Within LDA, tetragonal Y₂ZrIr₃ in P4/mmm, no. 123 is found to have a mean density of states in a window of roughly ±0.2 eV centred on E_F of 0.487 states/eV per atom.
Ba2SnAl in R3m was studied in PBEsol (remark: doubtful), where its mean density of states in a window of roughly ±0.2 eV centred on E_F equals 0.812 states/eV per atom and its mean magnitude of the group velocity on the Fermi surface equals 3.141 10⁵ m/s.